Simulation summary

With HSE06, we obtain for KTlO2 in R3m a computed smallest direct gap of 2.132 eV.

Calculations on FeN2 in Pnnm with HSE06 yield an average DOS within approximately ±0.4 eV of the Fermi level of 0.177 states/eV per atom and a maximum local spin moment of 0.004 Bohr magnetons.

With r²SCAN, we obtain for CuHg2InSe4 in I-4 (+0.5% biaxial strain in the (001) plane) (remark: without LO-TO splitting) a highest-frequency Γ mode without LO–TO splitting of 208 cm⁻¹.

With PET-MAD-S 1.6 (machine-learned potential), we obtain for AgAuCaGeTe4 in I-4 a cell volume per atom of 34.0 Å3/atom.

With PBEsol, we obtain for SrBeSbH in P3m1 (+3% uniaxial strain along [0001]) (remark: without LO-TO splitting) a highest-frequency Γ mode without LO–TO splitting of 1435 cm⁻¹.

With r²SCAN, we obtain for Ti3NbSi8 in Cm a crystallographic density D<sub>x</sub> of 4.450 g cm⁻³, a mean NN distance of 2.491 Å, a lattice constant a of 7.055 Å, a unit-cell edge length b of 7.172 Å, a c of 7.027 Å and a β (conventional cell) of 104.5 degrees.

With r²SCAN, we obtain for Ti<sub>2</sub>Bi in I4/mmm a lattice constant a of 4.148 Å, a c of 14.27 Å, a crystallographic density D<sub>x</sub> of 8.247 g cm⁻³ and a mean NN distance of 2.924 Å.

With LDA, we obtain for Sc<sub>3</sub>GaC in P6<sub>3</sub>/mmc (on the lattice of Sc3GaO) (remark: doubtful) an average DOS within approximately ±0.2 eV of the Fermi level of 0.357 states/eV per atom.

With PBEsol, we obtain for Na2Ge2O5 in C2/m (on the lattice of Na2Ti2O5) (remark: doubtful) an average high-frequency dielectric constant of 3.669 and a n<sub>∞</sub> (orientational average) of 1.915.

With LDA, we obtain for ordered Mg<sub>0.25</sub>Zn<sub>0.75</sub>S<sub>0.75</sub>Se<sub>0.25</sub> in R3m (on the lattice of CdZn3S3Se) a computed smallest direct gap of 1.715 eV.

With LDA, we obtain for Sn<sub>2</sub>TiTe<sub>6</sub> in R-3 a computed band gap of 0.00 eV.

Calculations on La<sub>6</sub>Cu<sub>3</sub>Ni in Amm2 with r²SCAN yield an average DOS within approximately ±0.4 eV of the Fermi level of 1.040 states/eV per atom and a maximum phonon frequency at Γ (simulation cell) of 119.7 cm⁻¹.

With r²SCAN, we obtain for Sc<sub>3</sub>Rh<sub>3</sub>FeCo<sub>2</sub>Cd<sub>3</sub> in Imm2 (remark: doubtful: it relaxed to a cell whose proportions differ from the given one's by over 8%) a cell volume per atom of 16.1 Å3/atom.

With LDA, we obtain for ordered Mg<sub>0.4</sub>Zn<sub>0.6</sub>Se<sub>0.6</sub>S<sub>0.4</sub> in Cm a directionally averaged hole effective mass (harmonic mean) of 0.362 m_e.

With HSE06, we obtain for Y<sub>2</sub>Ga<sub>2</sub>Se in R-3m a computed band gap of 0.00 eV.

Calculations on LaPtSb in F-43m with LDA yield a ΔH<sub>f</sub> of -1.14 eV atom⁻¹.